Computed values

DFT (PBEsol) run on La2CoRh2Ni in C2/m, +1.6% uniaxial deformation along [010] finished: lowest zone-center optical phonon frequency (negative if imaginary) = 86.52 1/cm
DFT (r2SCAN) run on ZnTa2O6 in P42/mnm, -3% uniaxial deformation along [001] finished: elastic strain energy = 9.958 meV/atom, longitudinal stress in uniaxial tension (+) or compression (−) = -9.371 GPa
hybrid DFT (HSE06) run on BeCd2Hg2Te5 in P1 finished: mean atomic volume = 32.2 Å³/atom
DFT (PBEsol) run on KSnGaF6 in P312 finished: lowest zone-center optical phonon frequency (negative if imaginary) = -61.56 1/cm, one-third of the trace of the high-frequency dielectric tensor = 2.721, zero-frequency electronic refractive index (directional average) = 1.649, Δn (ne − no) = -0.009